Mg3Pd4Al [I4/mmm], neutral Al-on-Pd antisite, 32-atom cell | r2SCAN | greatest distance moved by any host atom 0.127 Å
pinchite (Hg5O4Cl2), O_{i}⁰ defect, 44-atom cell | r2SCAN | greatest distance moved by any host atom 0.425 Å
trigonal BaOsTeO6 [P312], Ba_{i}⁰ defect, 27-atom cell | r2SCAN | greatest distance moved by any host atom 0.473 Å
orthorhombic Hf5IrGa2 [Fmmm], Xe_{i}⁰ defect, 32-atom cell | r2SCAN | greatest distance moved by any host atom 0.665 Å
monoclinic CdHg2Zn3Te6 [Cm], Hg_{i}⁰ defect, 36-atom cell | HSE06 | greatest distance moved by any host atom 0.489 Å
trigonal La9In3O2 [P-3m1], In_{i}⁰ defect, 28-atom cell | r2SCAN | greatest distance moved by any host atom 0.896 Å
orthorhombic Ti4MoSi3 [Cmmm], H_{i}⁰ defect, 32-atom cell | r2SCAN | greatest distance moved by any host atom 0.232 Å
trigonal Al3BN2P2 [P3m1], H_{i}⁰ defect, 32-atom cell | r2SCAN | greatest distance moved by any host atom 0.145 Å
monoclinic MgCd3S3Se [Pm], H_{i}⁰ defect, 32-atom cell | r2SCAN | greatest distance moved by any host atom 1.073 Å
monoclinic HfTi2O6 [Cm], O_{i}⁰ defect, 36-atom cell | r2SCAN | greatest distance moved by any host atom 0.408 Å
hexagonal Sc6RuBi2 [P-62m], Vac_{Sc}⁰ defect (12-fold site), 27-atom cell | r2SCAN | greatest distance moved by any host atom 0.166 Å
monoclinic Pd2In [C2/m], B_{i}⁰ defect, 36-atom cell | r2SCAN | greatest distance moved by any host atom 0.289 Å
tetragonal CaYPd5Ge2 [P4/mmm], H_{i}⁰ defect, 36-atom cell | r2SCAN | greatest distance moved by any host atom 0.137 Å
tetragonal V5GaB2 [I4/mcm], Va_{B}⁰ defect, 32-atom cell | r2SCAN | greatest distance moved by any host atom 0.218 Å
Cs2KCrBr6 [Fm-3m], neutral F interstitial, 30-atom cell | PBEsol | greatest distance moved by any host atom 2.624 Å
GaAl3PAs3 [P3m1], neutral Cu interstitial, 32-atom cell | r2SCAN | greatest distance moved by any host atom 0.068 Å
rhombohedral CuCrS2 [R3m], Cr_{i}⁰ defect, 28-atom cell | PBEsol | greatest distance moved by any host atom 0.531 Å
Li2Cd2PSb [R3m], neutral Cd interstitial, 24-atom cell | r2SCAN | greatest distance moved by any host atom 0.196 Å
trigonal CdZn7S6Te2 [P3m1], Zn_{i}⁰ defect, 48-atom cell | HSE06 | greatest distance moved by any host atom 0.273 Å
PbSn4S5 [I4], neutral S vacancy (next to 1 Pb and 5 Sn), 30-atom cell | r2SCAN (remark: doubtful: the cells may differ in a second way, such as a distortion that only some of them made, so their differences needn't come from the stated change) | greatest distance moved by any host atom 0.564 Å
Ga3AlP2As2 [Amm2], neutral As interstitial, 32-atom cell | r2SCAN | greatest distance moved by any host atom 1.078 Å
Y2Ni4SnGe3 [P-4m2], neutral Ge interstitial, 30-atom cell | r2SCAN | greatest distance moved by any host atom 1.129 Å
BaSrBiSbO6 [R3], neutral O vacancy (4-fold site), 30-atom cell | r2SCAN | greatest distance moved by any host atom 0.466 Å
Zr2IrPtSi2 [Pmn21], neutral Pt-on-Si antisite (next to 3 Ir, 1 Pt and 5 Zr), 24-atom cell | r2SCAN | greatest distance moved by any host atom 0.170 Å